the Σ21 (111) twist grain boundary in rock-salt TiN / r2SCAN / nearest-neighbor N-N distance (shortest): 2.70 Å / shortest N–Ti interatomic distance: 1.88 Å / nearest-neighbor Ti-Ti distance (shortest): 2.73 Å
Ir (space group Fm-3m), Sc on Ir's site at the 1/2⟨110⟩ 60° dislocation, Burgers vector 1/2⟨110⟩, line along ⟨110⟩, glide plane (111), one defect per 8.1 Å of line / PBEsol (remark: the same calculation in r2SCAN missed its lab check in other metals) / defect–dislocation interaction energy, with attraction counted as positive: 0.90 eV
monoclinic HfO2, Y atom occupying a Hf lattice site, N_defect = 1e20 cm^-3, charge state -1, free-carrier scattering omitted / HSE06 (partly with r²SCAN force constants) + T-matrix and Boltzmann transport (remark: the same calculation in r2SCAN missed its lab check on dopants that give free carriers; the defect's scattering is probably a little low; the host's anharmonic force constants fit less well than usual) / mode-averaged phonon-defect scattering rate at ν = 1.5 THz: 0.65 ns⁻¹ / mode-averaged phonon-defect scattering rate at ν = 2 THz: 1.9 ns⁻¹ / mode-averaged phonon-defect scattering rate at ν = 3 THz: 12 ns⁻¹ / mode-averaged phonon-defect scattering rate at ν = 4 THz: 43 ns⁻¹ / mode-averaged phonon-defect scattering rate at ν = 6 THz: 49 ns⁻¹ / mode-averaged phonon-defect scattering rate at ν = 8 THz: 87 ns⁻¹
Al/Ir-terminated IrAl(110) with adsorbed CHCCHC / RPBE//rev-vdW-DF2 (remark: the same calculation in rev-vdW-DF2 missed its lab check) / formation energy ΔE_f with respect to gaseous CH4 and H2: 6.82 eV
aqueous acid attack by H3O⁺ on cluster-modeled Y2O3 (Y(OH)F(H2O)-OY(OH)2(H2O)) with hydrolytic Y-O bond rupture, reactants plus 3 explicit H2O, etchant conc. 1 M, hydrolysis route / PBE0-D3(BJ)/SMD//B3LYP-D4 (remark: this method missed its lab check; includes the metal's uptake of water; the metal may hold too few waters; forms with a further bridge, which can be much lower, were left out) / Gibbs free energy of association of the separated reactants into the reactant complex at 25 °C: -104.6 kJ mol⁻¹ / Gibbs energy of the activated complex for yttrium–oxygen bond rupture minus that of the isolated reactants at 25 °C: -60.2 kJ mol⁻¹ / G_rel of the product complex (25 °C, reference: infinitely separated reactants): -76.0 kJ mol⁻¹
gaseous BiPh⁺, doublet, cation of: phenylbismuth / ωB97X-D3(BJ) / Bi–C interatomic distance (central atom to ligand): 2.120 Å
Σ37 (750)[001] symmetric tilt grain boundary in bcc Mo / r2SCAN (remark: this method missed its lab check) / γ_GB: 1.729 J m⁻² / excess volume per unit area: 0.17 Å
cubic RuAl (space group Pm-3m, no. 221), S at a vacancy trap on the Al sublattice, S coordination: 8 Ru + 6 Al, incl. E_f of the Al vacancy, μ_S from S2(g), μ_Al from elemental Al / PBEsol on rescaled r²SCAN geometries (remark: not checked against measurements) / solution energy E_sol excluding zero-point energy: 0.19 eV / energy of dissolution (r2SCAN ZPVE included): 0.21 eV
O-site N in amorphous In-Ga mixed oxide ([In]:[Ga] = 3:1), O site with d(O–Ga) = 1.91 Å and d(O–In) = 2.20, 2.21, 2.33 Å in the defect-free cell / r2SCAN (remark: a learned potential made the glass; not checked against measurements, and a related check on crystals missed; one site in one model) / (+1/−1) defect level above the top of the valence band: 0.71 eV
aqueous cleavage of the Si-H bond of Si(OSiH3)(SiH3)(OH)-H (a cluster model of silicon with oxygen) by water, competing associative path, not the lowest found, 3 extra explicit waters, pure water / r²SCAN-D4/SMD//B3LYP-D4 (remark: this method missed its lab check) / Gibbs free energy of activation ΔG‡ at 25 °C for the greatest climb from the reactants or any previously reached minimum: 76.6 kJ mol⁻¹
non-crystalline In–Ga–Zn oxide with [In]:[Ga]:[Zn] = 5:1:3, O atom (bonded to 2 In and 2 Zn at 1.92 to 2.31 Å), quenched sample no. 3, free of defects / LAK on r²SCAN geometries (remark: such values missed their lab check; a learned potential made the glass; the sign means little, as η is near 1) / ¹⁷O C_Q: -2.83 MHz
the reactant complex of the gas-phase abstraction Zn(C2H5)2 + H → Zn(CH3CH)(C2H5) + H2, doublet / ωB97X-D3(BJ) / length of the C–H bond that is cleaved in the reaction: 1.10 Å / C-H Mayer bond order (bond broken by the reaction): 0.96 / interatomic distance for the H-H bond made in the reaction: 2.99 Å / MBO(H–H) for the bond made in the reaction: 0.00
ε-CoSi, W atom occupying a Co lattice site / RPBE (remark: not checked against measurements) / isotropic elastic dipole (positive for lattice expansion): 14.4 eV
ZrO2 in the polar orthorhombic Pca2_1 structure doped with Si at 6.25% of cation sites and containing uncompensated O vacancies at 1.56% of O sites, stress-free, Zr30Si2O63 SQS supercell, one configuration / HSE06 (remark: not checked against measurements) / K_VRH: 182 GPa / shear modulus (Voigt–Reuss–Hill average): 83 GPa
a regular Si-Si bond near the interface of Si4O5N2 on Si(001), 1.0 Å into the Si from interface 1, total charge 0, reaction: Si-Si + NH3 → Si-NH2 + H-Si / RPBE (remark: one path at one site in one model; not checked against measurements) / ΔE‡ (forward): 2.39 eV / reverse activation energy: 1.48 eV / energy of reaction (final minus initial state): 0.91 eV
gaseous AlHMe2, name: hydridodimethylaluminium (DMAH) / ωB97M-V//ωB97X-D3(BJ) / E(cation//cation) − E(cation//neutral): -0.82 eV
aqueous Si(OH)3-H + OH⁻ reaction (Si-H bond broken), microsolvated by 3 extra waters, 1 mol/L etchant, associative route / PBE0-D3(BJ)/SMD//B3LYP-D4 (remark: this method missed its lab check; the change with temperature is unreliable) / base-10 logarithm of the per-bond Eyring rate in s⁻¹ at 80 °C and an etchant concentration of 1 mol L⁻¹: 5.0
the aqueous cleavage of the Si-N bond of Si(OH)3-NH2 (a cluster model of silicon nitride) by NH2O⁻, 3 further explicit waters, etchant at 1 mol/L, associative path / PBE0-D3(BJ)/SMD//B3LYP-D4 (remark: this method missed its lab check; ωB97M-V's Si-N barriers are far below those from measured etch rates) / Gibbs free energy of activation ΔG‡ at 25 °C for the greatest climb from the reactants or any previously reached minimum: 43.4 kJ mol⁻¹ / base-10 logarithm of the per-bond Eyring rate in s⁻¹ at 25 °C and an etchant concentration of 1 mol L⁻¹: 5.2
amorphous In-Ga oxide (In:Ga = 1:5), In atom (neighbours O at 2.07, 2.10, 2.11, 2.12 and 2.39 Å; nearest metal Ga at 3.08 Å; 6.15 Å from the defect) at an O vacancy holding one H (charge 0; as H on metal; the missing O was bonded to 3 Ga; nearest metals Ga at 1.8 Å, Ga at 2.0 Å, Ga at 2.7 Å, Ga at 3.1 Å and Ga at 3.4 Å) / HSE06 on r²SCAN geometries (remark: a learned potential made the glass; this form is never the stable one in HSE06) / s-like net spin within the atom's PAW radius: 0.006 electrons / on-site p spin magnetisation within the PAW radius: 0.001 electrons / d-orbital spin population in the atom's PAW sphere: 0.001 electrons
wurtzite ZnO with Ca on 4.17% of the cation sites, stress-free, one quasi-random Zn46Ca2O48 cell / r²SCAN+rVV10 / mean Bader charge on Zn atoms: 1.29 e / mean Bader charge on Ca atoms: 1.53 e / mean Bader charge on O atoms: -1.30 e
methylated amorphous SiO2 (a model of SiOCH), with 2.8 Si-CH3 and 1.4 OH per nm², reaction O-H* + BuCHCH2 → O-(BuCHCH2·H)* (BuCHCH2 = 1-hexene), 1.45 nm² cell, gas at 10 Pa / transition-state theory on ωB97M-V//r²SCAN+rVV10 (remark: r2SCAN+rVV10 missed its lab check on sticking probabilities; one patch of a glass that a learned potential made; the slab may have a lower form) / Arrhenius activation energy E_a with the adsorbed state as initial state, T = 250 °C: 1.93 eV / log k (base 10, k in s⁻¹) for the surface reaction from the adsorbed state at 250 °C: -7.0 / log10(k_rev/s⁻¹) at 250 °C: -9.1 / log10 γ (γ = reaction probability per collision) at 250 °C: -18.4
gas-phase dissociation GeHMeCl → GeHMe + Cl / ωB97M-V//ωB97X-D3(BJ) (remark: not checked against measurements) / bond cleavage energy at 0 K: 3.06 eV
the gas-phase abstraction Cu(iPr-amd) + Cl → Cu(CH3CH(CH3)NC(CH3)NC(CH3)CH3) + HCl, iPr-amd: N,N'-diisopropylacetamidinate / transition-state theory with Eckart tunneling on PW6B95-D3(BJ)//ωB97X-D3(BJ) (remark: not checked against measurements; in ωB97M-V at 300 °C it's limited by collisions, so only an upper bound; overstated, as the saddle lies below the reactants; the pair may be trapped as a complex) / decadic logarithm of the reaction rate constant in cm³ per molecule per second at 100 °C in the high-pressure limit: -9.4 / decadic logarithm of the reaction rate constant in cm³ per molecule per second at 200 °C in the high-pressure limit: -9.3 / decadic logarithm of the reaction rate constant in cm³ per molecule per second at 300 °C in the high-pressure limit: -9.3 / decadic logarithm of the reaction rate constant in cm³ per molecule per second at 400 °C in the high-pressure limit: -9.3
one Ca adatom on unsupported graphene with a hexagonal hexavacancy, one whole carbon ring taken out / r²SCAN+rVV10 (remark: not checked against measurements; the atom falls into the opening, which then holds it; leaving the opening costs more) / energy barrier for passing through the monolayer from the landing site: 0.00 eV
gas-phase reaction AlH2F → AlH2 + F / ωB97M-V//PBE0-D3(BJ) (remark: not checked against measurements) / ΔH_diss(298 K) of the bond: 664.6 kJ mol⁻¹ / Gibbs free energy change of the reaction at 298 K and 1 bar: 625 kJ mol⁻¹ / Gibbs free energy change of the reaction at 500 K and 1 bar: 598 kJ mol⁻¹ / Gibbs free energy change of the reaction at 700 K and 1 bar: 571 kJ mol⁻¹
monoclinic Hf0.5Zr0.5O2, space group P21/c, with Al on 6.25% and W on 3.12% of cation sites, stress-free, Zr15Hf14Al2WO64 SQS supercell, one configuration / PBEsol (remark: not checked against measurements) / orientationally averaged ε_∞: 5.14
gaseous B(NH2)2, name: diamidoboron / ωB97M-V//ωB97X-D3(BJ) / B 2p contribution to the orbital from which the electron is removed in vertical ionisation: 49 % / B 2s contribution to the orbital from which the electron is removed in vertical ionisation: 25 % / H 1s contribution to the orbital from which the electron is removed in vertical ionisation: 13 % / fraction of the vertically ionized orbital outside the occupied free-atom shells: 8 % / root-mean-square radius of the orbital emptied on vertical ionisation: 1.4 Å
HfCl4 adsorbed on bare Ni(100), coverage 1.04 per nm², intact / r²SCAN+rVV10 / shortest Hf(adsorbate)-Ni(surface) bond length: 2.28 Å / shortest Cl(adsorbate)-Ni(surface) bond length: 2.29 Å / largest change in d(Hf–Cl) from the free to the adsorbed molecule: 0.179 Å
AlN(0001) with three NH2 and one NH3 per four surface Al atoms, reaction N-H* + HfCp(NMe2)3 → N-Hf(NMe2)3* + CpH (HfCp(NMe2)3 = (cyclopentadienyl)tris(dimethylamido)hafnium), supercell area 1.00 nm², p_gas = 10 Pa / transition-state theory on r²SCAN+rVV10 (remark: this method missed its lab check on sticking probabilities; a lower path may exist; other bonds change too; the polar slab has an unscreened field; with estimated vibrations) / common logarithm of the net per-site reaction rate in s⁻¹ at 150 °C, competition from other reactions ignored: -33.4 / common logarithm of the net per-site reaction rate in s⁻¹ at 250 °C, competition from other reactions ignored: -27.8 / common logarithm of the net per-site reaction rate in s⁻¹ at 350 °C, competition from other reactions ignored: -24.0 / common logarithm of the net per-site reaction rate in s⁻¹ at 450 °C, competition from other reactions ignored: -21.3
gas-phase reaction Al(dmap)(CH3)2 → Al(CH3)2 + dmap, dmap: 1-dimethylamino-2-propoxide / r²SCAN+rVV10//PBE0-D3(BJ) (remark: not checked against measurements) / 298 K enthalpy of reaction: 532.3 kJ mol⁻¹
hydroxylated α-Al2O3(0001), with 15.3 bridging OH per nm², reaction O-H* + B2H6 → O-B2H5* + H2 (first ligand exchange), 1.37 nm² cell / r²SCAN+rVV10 (remark: not checked against measurements; other bonds change too) / overall reaction energy, from separated reactants to separated products: 1.00 eV / ΔE_rxn from the separated reactants to the adsorbed products, prior to desorption: 0.88 eV / product desorption energy: 0.12 eV
Ce-substituted Pca2₁ HfO2, 6.25% of cation sites, (001) epitaxial film, +2% biaxial strain, alloy modeled by one Hf30Ce2O64 SQS / HSE06 on r²SCAN+rVV10 geometries (remark: not checked against measurements) / theoretical energy gap (counting any defect levels): 3.86 eV